r²SCAN+rVV10 run on Sr2ScAlSe5 (#36), (100) surface plane, outermost layer half a plane of Sr2ScAlSe5, subsurface Sr2ScAlSe5 finished: outer atoms move out from slab middle (Sr) = -0.17 Å, outer atoms move out from slab middle (Al) = -0.36 Å, outer atoms move out from slab middle (Sc) = -0.53 Å
r2SCAN run on ErAuAl (#62), (100) surface plane, outermost layer Er, subsurface Al finished: outer atoms move out from slab middle (Er) = -0.31 Å